Task: estimate the r²SCAN result for an O atom (bonded to 2 In and 1 Ga; 3.39 Å from the defect) at an O vacancy (charge 0; the missing O was bonded to 1 In and 2 Ga; nearest metals Ga at 1.5 Å, In at 1.7 Å, Ga at 2.9 Å, In at 3.0 Å and Zn at 3.2 Å) in amorphous multicomponent oxide with In, Ga and Zn cations in a mole ratio of 4:2:3 (remark: not checked against measurements; a learned potential made the glass; with the core hole its sign may differ).
Answer: initial-state O 1s binding-energy shift (relative to its element's mean in the defect-free film) 0.07 eV and initial-state O 1s binding-energy shift (relative to the same atom without the defect) -0.20 eV

Q: What does HSE06 give for an O vacancy near the interface of HfO2 on Si(001) (3.8 Å into the amorphous HfO2 from interface 1, the upper (001) face of Si against HfO2, at a site bonded to 4 Hf, Fermi level at the VBM of Si, against O2 molecules) (remark: one site in one model; not converged with the cell's size; a lower structure may be missing; not checked against measurements)?
A: The formation energy (charge +2) is 2.15 eV.

Q: What does r²SCAN give for titanium mononitride (TiN) (Fm3̄m, No. 225) ((100) biaxial tension, equal in-plane strains, zero out-of-plane normal stress) (remark: past the first instability in r2SCAN)?
A: The distance between the Ti-N neighbours that the load stretches most (at 6% biaxial strain) is 2.243 Å, the distance between the Ti-N neighbours that the load stretches most (at 8% biaxial strain) is 2.285 Å, the distance between the Ti-N neighbours that the load stretches most (at 10% biaxial strain) is 2.327 Å, the distance between the Ti-N neighbours that the load stretches most (at 12% biaxial strain) is 2.370 Å, the distance between the Ti-N neighbours that the load stretches most (at 14% biaxial strain) is 2.412 Å and the distance between the Ti-N neighbours that the load stretches most (at 16% biaxial strain) is 2.454 Å.

Task: estimate the detailed balance with unit sticking on optB88-vdW//rev-vdW-DF2 result for AlH3 adsorbed on Al/Rh-terminated RhAl(110) (remark: the same calculation in rev-vdW-DF2 missed its lab check on binding energies).
Answer: log10 of the desorption rate constant in s⁻¹ (200 °C) -16.0, log10 of the desorption rate constant in s⁻¹ (300 °C) -10.5 and log10 of the desorption rate constant in s⁻¹ (400 °C) -6.7

Q: What does PBE0-D3(BJ)//ωB97X-D3(BJ) give for gaseous GeF(dmamp) (name: (1-dimethylamino-2-methyl-2-propoxo)fluorogermanium) (remark: not checked against measurements)?
A: The vertical ionization energy is 8.55 eV and the adiabatic ionization energy is 7.93 eV.

Q: What does ωB97X-D3(BJ) give for gaseous POCl3⁺ (doublet, cation of: phosphoryl chloride)?
A: The zero-point energy is 0.249 eV, the lowest harmonic wavenumber is 146 cm-1 and the highest harmonic wavenumber is 958 cm-1.

Task: estimate the HSE06 result for a Niᵢ center in zinc-blende aluminium arsenide (F4̄3m, No. 216) (remark: a lower state may be missing; less sure for a partly filled d or f shell; this method missed its lab check).
Answer: transition level above valence band (+1/0) 0.96 eV and transition level below conduction band (+1/0) 1.13 eV

Q: What does RPBE ΔSCF on r2SCAN+rVV10 geometries give for a C atom (bonded to 3 H and Al; one of 2 alike) of intact adsorbed AlMe2Cl on bare Cu(111) (coverage 1.14 per nm²) (remark: its lab check passed, but had no case like this)?
A: The core-level C 1s binding energy (from the Fermi level, calibrated to one measured line) is 282.88 eV.

Task: estimate the r2SCAN+rVV10 result for one H2 molecule on free-standing graphene with a six-atom hole (one ring) whose 6 rim atoms are replaced by O (at the transition state for passing through).
Answer: harmonic wavenumber of the guest with the sheet held still (highest mode) 4441 cm-1, harmonic wavenumber of the guest with the sheet held still (2nd highest mode) 359 cm-1, harmonic wavenumber of the guest with the sheet held still (3rd highest mode) 343 cm-1, harmonic wavenumber of the guest with the sheet held still (4th highest mode) 310 cm-1 and imaginary wavenumber along the path with the sheet held still 152 cm-1

Q: What does r2SCAN+rVV10 on rescaled rev-vdW-DF2 geometries give for outward C diffusion at Ir(100) (C coverage 1.7 nm⁻², lowest-energy subsurface site (depth ≤ 2.15 Å) → lowest-energy adsorption site) (remark: the real surface reconstructs, unlike this one)?
A: The overall barrier (without zero-point energy) is 0.07 eV.

Q: What does GGA-PBEsol give for (Al, P) co-doped anatase TiO₂ (1 Al_Ti + 1 P_Ti in 8 f.u.) (energetically preferred among sampled configurations, mechanically free, P1 structure, axes a ≤ b of the anatase parent cell) (remark: the same calculation in PBEsol on the r2SCAN+rVV10 structure missed its lab check)?
A: The optical permittivity along a is 5.68, the optical permittivity along b is 5.28 and the optical permittivity along c is 5.15.

Task: estimate the rev-vdW-DF2 result for the dissociation of adsorbed CH₃OH into adsorbed CH₂OH and H on Ru(0001) with 1.3 preadsorbed ethylbenzene molecules per nm² (1.59 nm² cell, PhEt: ethylbenzene) (remark: this method missed its lab check on clean surfaces' barriers; the clean surface's cell may differ in width).
Answer: energy of the transition state less that on the clean surface, both relative to the gas 0.24 eV

Q: What does rev-vdW-DF2 give for the reaction Al(CH3CH(CH3)O)I2* → Al(CH3CH(CH3)O)I* + I* on Al-terminated Al3Ti(110) (remark: this method puts whole depositions too far uphill)?
A: The reaction energy (each species adsorbed separately) is 0.18 eV.

Task: estimate the HSE06-D3(BJ)//r2SCAN+rVV10 result for the reaction SiH3CH3(g) → SiH3* + CH3* (dissociative adsorption) at the two atoms of one dimer (bare Ge and bare Ge) on hydrogen-passivated (2×1) reconstruction of the silicon (001) surface, outside the reaction site (2.36 nm² slab cell) (remark: not checked against measurements).
Answer: adsorption energy before reaction (negative if bound) -0.60 eV and reaction energy (from the separated reactants to the product) -1.87 eV

Task: estimate the RPBE//r2SCAN+rVV10 result for the H-capped Si(100)-(2×1) dimer surface, one H per dimer atom, after Cl substitution of 5.1 H per square nanometre (lateral cell area of 1.18 nm²) (remark: r2SCAN+rVV10 missed its lab check on level shifts).
Answer: shift of the vacuum level from the unmodified surface (against the potential deep in the slab) 0.85 eV

Task: estimate the rev-vdW-DF2 result for ruthenium(VIII) oxide (RuO₄) (P4̄3n, No. 218).
Answer: highest phonon frequency, without LO-TO splitting 951 cm-1, zero-point energy 0.072 eV/atom and vibrational entropy at 298 K per mole of formula units 136.3 J/(mol K)